DFT results

In experiments on GaP0.5As0.5 (alloy, F-43m), the smallest direct gap is 2.04 eV (polycrystal, 1e+17 carriers per cm³, 300 K, electroreflectance). Calculations on monoclinic Ga2PAs (Cm) (+1% biaxial strain in the (010) plane) with HSE yield a computed smallest valence-to-conduction band gap at the same k-point of 1.841 eV.